First-principles data

Within N12, Al4RhCo2 (space group R-3m) is found to have a volume per atom of 13 Å3/atom.